Computed values

Q: What does PET-OMat-S (machine-learned potential) give for Sn3PbS8 [R-3] (remark: doubtful: the cell and its end members may not have kept one structure)?
A: The energy of mixing ΔE$_{mix}$ (reference states: PbS$_{2}$ and SnS$_{2}$, both in space group Pa$\bar{3}$) is 0.286 meV/atom.

Q: What does r2SCAN+rVV10 give for tin lead sulfide (SnPb$_{3}$S$_{8}$) [R$\bar{3}$, #148] (remark: doubtful: the cell and its end members may not have kept one structure)?
A: The energy of mixing ΔE$_{mix}$ (reference states: PbS$_{2}$ and SnS$_{2}$, both in space group Pa$\bar{3}$) is -0.977 meV/atom.